Calculated properties

When PtNi4Al5 (P4/mmm, #123) is calculated with PET-OMat-S (machine-learned potential), the elastic constant C44 is 105.7 GPa and the Poisson's ratio (Hill average) is 0.332.
We ran PET-OMAD-S (machine-learned potential) on CsBaSbBr6 (P312) and found that its elastic constant C44 is 3.90 GPa, its Poisson's ratio (Hill average) is 0.360, its longitudinal speed of sound in a polycrystal is 1.790 km/s, its transverse speed of sound in a polycrystal is 0.838 km/s and its elastic Debye temperature is 78.81 K.
When KNaIn2Si2 (P4mm, #99) is calculated with PBEsol, the elastic constant C44 is 9.29 GPa, the Poisson's ratio (Hill average) is 0.324, the longitudinal speed of sound in a polycrystal is 3.497 km/s, the transverse speed of sound in a polycrystal is 1.785 km/s and the elastic Debye temperature is 200.6 K.
When ZnIn4P4S (R3m) is calculated with MACE-MPA-0 (machine-learned potential), the elastic constant C44 is 23.77 GPa, the Poisson's ratio (Hill average) is 0.316, the longitudinal speed of sound in a polycrystal is 4.785 km/s, the transverse speed of sound in a polycrystal is 2.484 km/s and the elastic Debye temperature is 280.9 K.